First-principles data

[r2SCAN] Sr7Zr(BO3)6 (R-3): phonon contribution to the Helmholtz free energy (T = 50 K) = 85 meV atom⁻¹, phonon contribution to the Helmholtz free energy (T = 100 K) = 83 meV atom⁻¹, phonon contribution to the Helmholtz free energy (T = 200 K) = 73 meV atom⁻¹, phonon contribution to the Helmholtz free energy (T = 298 K) = 55 meV atom⁻¹, phonon contribution to the Helmholtz free energy (T = 600 K) = -31 meV atom⁻¹, phonon contribution to the Helmholtz free energy (T = 1000 K) = -198 meV atom⁻¹
[r2SCAN] Ca5Si3 (I4/mcm): phonon contribution to the Helmholtz free energy (T = 50 K) = 33 meV atom⁻¹, phonon contribution to the Helmholtz free energy (T = 100 K) = 30 meV atom⁻¹, phonon contribution to the Helmholtz free energy (T = 200 K) = 13 meV atom⁻¹, phonon contribution to the Helmholtz free energy (T = 298 K) = -15 meV atom⁻¹, phonon contribution to the Helmholtz free energy (T = 600 K) = -142 meV atom⁻¹, phonon contribution to the Helmholtz free energy (T = 1000 K) = -370 meV atom⁻¹
[r2SCAN] Ba3SrO4 (Cmmm): phonon contribution to the Helmholtz free energy (T = 50 K) = 31 meV atom⁻¹, phonon contribution to the Helmholtz free energy (T = 100 K) = 27 meV atom⁻¹, phonon contribution to the Helmholtz free energy (T = 200 K) = 7 meV atom⁻¹, phonon contribution to the Helmholtz free energy (T = 298 K) = -24 meV atom⁻¹, phonon contribution to the Helmholtz free energy (T = 600 K) = -161 meV atom⁻¹, phonon contribution to the Helmholtz free energy (T = 1000 K) = -402 meV atom⁻¹
[r2SCAN+U] divanadyl pyrophosphate (Pbcn): phonon contribution to the Helmholtz free energy (T = 50 K) = 94 meV atom⁻¹, phonon contribution to the Helmholtz free energy (T = 100 K) = 94 meV atom⁻¹, phonon contribution to the Helmholtz free energy (T = 200 K) = 87 meV atom⁻¹, phonon contribution to the Helmholtz free energy (T = 298 K) = 75 meV atom⁻¹, phonon contribution to the Helmholtz free energy (T = 600 K) = 8 meV atom⁻¹, phonon contribution to the Helmholtz free energy (T = 1000 K) = -133 meV atom⁻¹